* B6 C1 (R3̄m), Ge-for-B substitution (next to 1 C), 1 of 48 replaced: DFT-LDA (remark: doubtful: it includes the strain energy of another functional's geometry) substitution energy 2.54 eV
* Cl6 Cs1 Hg1 Tl1(112̄0) surface (P312), film 13.7 angstroms in thickness: rev-vdW-DF2 (remark: doubtful: it includes the strain energy of another functional's geometry) surface energy 0.15 J/m²
* BaMgAuGa2 (Imm2), (100) surface, 8.9 Å film: DFT (PBEsol) density of states within about 0.2 eV of the Fermi level 0.729 states/eV per atom
* Cu1 Sc1 Sr1 Te3(010) surface (P2₁/m), film 10.5 angstroms in thickness: DFT (PBEsol) surface energy 0.63 J/m²
* Al2 Ga1 In1 N4 (Pm), neutral vacancy on the Al sublattice (site 3 of 4), 32-atom host supercell: r2SCAN meta-GGA (remark: doubtful: the cell, or its vacuum, may be too small for this result) mean outward shift of the defect site's first shell of neighbours 0.458 Å, largest shift of a host atom 0.863 Å
* As1 Cs1 H2 (Cm), neutral vacancy on the As sublattice, 48-atom host supercell: DFT (PBEsol) largest shift of a host atom 1.737 Å
* C2 Fe1 Y2(001) surface (C2/m), film 22.5 angstroms in thickness: DFT (PBEsol) surface energy 2.05 J/m²
* Sc16SeS (P-62m): r2SCAN meta-GGA volume 23.1 Å³ per atom